Formula & Space group & System & Theory & Remark & Result \\
\hline
surface reaction of hexafluoroacetylacetonate* with O* forming CF3C(O)CC(CF3)O* + OH* on the Rh(100) surface & - & hfac: hexafluoroacetylacetonate & harmonic transition-state theory on rev-vdW-DF2 & this method missed its lab check on barriers; the barrier may be too low, as DFT didn't follow the whole path & log10(kf/s⁻¹) at 200 °C, per site at unit coverages 1.5; log10(kf/s⁻¹) at 300 °C, per site at unit coverages 3.4; log10(kf/s⁻¹) at 400 °C, per site at unit coverages 4.8; log10(k_rev/s⁻¹) at 300 °C, per site at unit coverages 0.7 \\
pristine Ru(0001) slab & - & band of the symmetric Ru-N stretch of NH bonded to three Ru (one mode per cell) at the reacting site after the step NH2* → NH* + H* (earlier: NH2 is adsorbed alone), lateral cell size 1.0 nm² & rev-vdW-DF2 & such values missed their lab check in r2SCAN+rVV10; the product may have lower forms & harmonic wavenumber 566 cm⁻¹ \\
pristine β-Si3N4(0001) & - & C atom (in C3H7O; bonded to H, O and 2 C) of reacted iPrOH (split into C3H7O (on Si) and H (on N)), 0.67 nm⁻² coverage & PBEsol ΔSCF on r2SCAN+rVV10 geometries & its lab check passed, but had no case like this; the surface is metastable, as it has a lower form; other products may be lower & EB(C 1s) (adsorbate-free surface E_vac = 0, calibrated to one experimental line) 291.60 eV \\
α-cristobalite SiO2(101) with 4.9 single silanols per nm² & - & band of the antisymmetric C-H stretch of CH3 bonded to Si (4 modes per cell) at the reacting site after the step O-H* + SiMe3(NEt2) → O-SiMe2(NEt2)* + CH4, 1.6 nm² cell & r2SCAN+rVV10 & such values missed their lab check in r2SCAN+rVV10; the product may have lower forms & intensity-weighted mean harmonic frequency 3102 cm⁻¹; Morse-estimated fundamental ν01 2976 cm⁻¹; harmonic frequency of the deuterated isotopologue (D replacing H) 2294 cm⁻¹ \\
protolytic elimination of HBr from ScBr3 + CH3OH to form Sc(CH3O)Br2 in the gas phase & - & - & ωB97M-V//ωB97X-D3(BJ) & this method missed its lab check on transition metals' reaction enthalpies & reaction free energy ΔG at 100 °C and 1 bar 6.4 kJ mol⁻¹; reaction free energy ΔG at 200 °C and 1 bar 6.9 kJ mol⁻¹; reaction free energy ΔG at 300 °C and 1 bar 7.4 kJ mol⁻¹; reaction free energy ΔG at 400 °C and 1 bar 7.8 kJ mol⁻¹ \\
H-capped 4H-SiC(000-1) with 3.1 H per nm² swapped for Cl (one H on every top C before exchange) & - & lateral cell area of 0.98 nm² & r2SCAN+rVV10 & on the hexagonally stacked one of this polytype's two terraces; this method missed its lab check on level shifts & ΔE_vac vs. the unmodified surface (referenced to the potential deep in the slab) 1.27 eV \\
HfO2/SiO2/Si0.75Ge0.25(001) (channel strained to Si) & - & Si dangling bond (backed by one Ge, one O and one Si) with added Br (charge 0; 0.2 Å into the Si0.75Ge0.25 from the Si0.75Ge0.25/SiO2 interface at the channel's upper face; nearest its centre are Si at 1.1 Å, Br at 1.1 Å and O at 2.4 Å) in a stack & PBEsol on HSE06 geometries & atoms' shifts narrowly missed their lab check; one small model of the interface; the alloy is an ordered stand-in & initial-state O 1s BE with the defect minus that without it, for one atom 3.4 Å from the defect center 0.00 eV; initial-state Si 2p BE with the defect minus that without it, for one atom 3.6 Å from the defect center -0.03 eV; initial-state Si 2p BE with the defect minus that without it, for one atom 3.7 Å from the defect center 0.01 eV; initial-state O 1s BE with the defect minus that without it, for one atom 3.8 Å from the defect center -0.04 eV; initial-state Si 2p BE with the defect minus that without it, for one atom 3.8 Å from the defect center -0.01 eV; initial-state O 1s BE with the defect minus that without it, for one atom 3.9 Å from the defect center -0.06 eV \\
pristine copper (111) substrate & - & C atom (bonded to 3 H and C; one of 2 alike) of intact adsorbed SiH3(NEt2), 1.14 nm⁻² coverage & PBEsol ΔSCF on r2SCAN+rVV10 geometries & its lab check passed, but had no case like this; the hole is probably overscreened in this small cell & EB(C 1s) (EF = 0, calibrated to one experimental line) 284.78 eV \\
amorphous InGaZnO4 cooled from the melt at 3 K/ps & - & O atom (bonded to 1 In, 1 Ga and 1 Zn; 2.59 Å from the defect) at an O vacancy (charge +2; the missing O was bonded to 2 In, 1 Ga and 1 Zn; nearest metals Zn at 2.3 Å, Ga at 2.3 Å, In at 2.4 Å, In at 2.4 Å and Zn at 3.7 Å) & HSE06 on r2SCAN geometries & such values missed their lab check; a learned potential made the glass & ¹⁷O QCC (C_Q) 5.37 MHz \\
InGaZnO4 (R3m) with Sc on 11.1% of the Zn sites (1.4×10²¹ cm⁻³) & - & crystal with Ga and Zn in separate layers, periodic array of neutral dopants, at the undoped r2SCAN lattice, no spin-orbit coupling & HSE06 on r2SCAN geometries & this method missed its lab check & theoretical change in the gap between the host-like VBM and CBM on doping 0.029 eV \\
amorphous In-Ga-Zn oxide (In:Ga:Zn = 2:1:1) & - & defect-free & HSE06 on r2SCAN geometries & such values missed their lab check; a learned potential made the glass & highest average absolute ⁶⁷Zn quadrupole coupling constant C_Q of 8 quenched models 26.8 MHz; 1σ of the mean absolute ⁶⁷Zn C_Q over 8 quenched samples 2.2 MHz; mean size of the quadrupole coupling C_Q of ⁷¹Ga, mean over 8 quenched samples 16.7 MHz; gallium-71 mean absolute C_Q (min of 8 quenched samples) 14.4 MHz; average magnitude of the ⁷¹Ga quadrupole coupling constant C_Q, maximum of 8 quenched samples 18.2 MHz; 1σ scatter of the mean quadrupole coupling constant magnitude C_Q of ⁷¹Ga over 8 quenched samples 1.2 MHz \\
o-hafnium(IV) oxide & Pca21 & Ti_{Hf}–Si_{Hf}, energetically preferred configuration in each charge state & DD-r2SCAN & the spin is unsure; its two charges lie on unlike sites or axes; not checked against measurements & trap level Et − Ev (1-/2-) 5.52 eV; pressure coefficient of the (-1/-2) transition level relative to the valence band maximum 53 meV/GPa; pressure dependence of the (-1/-2) level depth below EC, d(EC − ET)/dP -41 meV/GPa \\